rev-vdW-DF2 predicts that monoclinic CoPt₃Ni₂ (space group C2/m, monoclinic) has a calculated electronic band gap of 0.00 eV.
r2SCAN+rVV10 gives the trigonal CaMg₂AsSb (112̄0) surface (space group P3m1, trigonal) (film thickness 11.2 Å) an electron affinity χ of 3.20 eV.
r²SCAN gives a neutral cadmium interstitial in tetragonal CdHgZn₆Se₈ (space group P4̄2m, tetragonal) (32-atom host supercell) a largest atomic shift in the host crystal of 2.802 Å.
r²SCAN predicts that a carbon-for-nitrogen substitution (next to 3 Hf and 3 Nb) in trigonal HfTiNbN₃ (space group P3m1, trigonal) (1 of 27 replaced) (remark: doubtful: the result may have an error that comes from the set-up or the analysis) has an average DOS within approximately ±0.4 eV of the Fermi level of 0.359 states/eV per atom.
PBEsol+DMFT gives monoclinic Zr₂FeSi₂ (space group C2/m, monoclinic) a largest long-lived d-shell local moment in the paramagnetic state of 0.273 Bohr magnetons, a max. instantaneous d moment of 1.722 Bohr magnetons and a QP mass enhancement of 1.208.
r2SCAN+rVV10 predicts that the rhombohedral Cu₅Al₂ (0001) surface (space group R3̄m, rhombohedral) (film thickness 14.3 Å) has a workfunction of 4.98 eV.
optB88-vdW gives triclinic Pt₄SeS₅Te₂ (space group P1, triclinic) (remark: doubtful: it includes the strain energy of another functional's geometry) a ΔEf of -0.39 eV atom⁻¹.
BEEF-vdW predicts that a gallium-for-aluminum substitution (8-fold site) in orthorhombic Y₃Ru₂Al₉ (space group Immm, orthorhombic) (1 of 18 replaced) has an average DOS within approximately ±0.4 eV of the Fermi level of 0.424 states/eV per atom.
HISS predicts that the orthorhombic CuHgSI (010) surface (space group Pna2₁, orthorhombic) (film thickness 8.3 Å) has an ionisation energy of 6.34 eV.
GGA-PBEsol predicts that cubic VW₃ (space group Fm3̄m, cubic) has a ΔEf of -0.09 eV atom⁻¹.
MACE-MPA-0 (machine-learned potential) predicts that trigonal Rh₂Ni (space group P3̄m1, trigonal) has a ΔEf of 0.04 eV atom⁻¹.
r²SCAN gives a neutral missing zinc atom (site 3 of 7) in monoclinic Zn₇S₅Te₂ (space group Cm, monoclinic) (28-atom host supercell) (remark: doubtful: the moment doesn't fit the electron count, so bands are partly filled on this k-mesh) a net spin magnetisation per cell of 1.238 Bohr magnetons and a largest on-site spin moment of 0.312 Bohr magnetons.
HSE predicts that La2Pd2Ge (space group P4/mbm) has an average DOS within approximately ±0.2 eV of the Fermi level of 0.501 states/eV per atom.
TM predicts that the (0001) surface of SnGe (space group P63/mmc) (7.1 Å film, hydrogen-capped) has an ionisation energy of 4.62 eV.
TASK predicts that the orthorhombic MgCdZnS₃ (010) surface (space group Imm2, orthorhombic) (film thickness 7.9 Å) has an ionisation energy of 6.36 eV.
SCAN gives a platinum-for-germanium substitution in chalcopyrite MgGeP₂ (1 of 8 replaced) (remark: doubtful: it includes the strain energy of another functional's geometry) a substitution energy E_sub of 1.10 eV.